Simulation summary

compound & space group & functional & result \\
\hline
La2CoNiS6 & R-3 & r2SCAN & theoretical band gap 0.00 eV \\
triclinic HgGaF4 & P-1, No. 2 & r2SCAN+D3(BJ) & lowest optical phonon at the zone centre (negative if imaginary) 32.89 cm⁻¹ \\